Computed values

According to r²SCAN+rVV10 with independent particles and G0W0's gap, CaLa2GeCl4 (space group R-3m) has an ε<sub>∞</sub> (IPA) of 7.23.